DFT results

PtBi2SnO6 [R3] (in the PtIn2SnO6 lattice) was studied in r²SCAN, where its density of states within about 0.2 eV of the Fermi energy equals 0.383 states/eV per atom.
Within HSE06, Li2ZnGeTe4 [I-42m] is found to have a calculated bandgap energy of 1.27 eV.
TiRuNi3Al3 [Amm2] was studied in r²SCAN, where its maximum distance from Ti to its first-shell neighbors equals 2.962 Å.
MoMnIrGe [F-43m] was studied in PBEsol (remark: doubtful), where its θ_D from elastic constants equals 392.9 K.
Cs2PbHgCl6 [Fm-3m] was studied in LDA (remark: doubtful: it includes the strain energy of another functional's geometry), where its heat of formation equals -1.50 eV atom⁻¹.
Within r²SCAN, Sr3NiN2O [P4/mmm] (+0.75% biaxial strain in the (001) plane) is found to have a magnetization M of 0.00 Bohr magnetons per atom.
NbMoSnC [P-3m1] was studied in PET-OMAD-S (machine-learned potential), where its volume equals 15.0 Å3/atom.
Ag2SnSbSe4 [P2/m] (under biaxial strain of -1.2% in the (001) plane) was studied in r²SCAN, where its maximum distance from Se to its first-shell neighbors equals 2.885 Å and its out-of-plane strain ε_⊥ for the (001) orientation equals 1.312 %.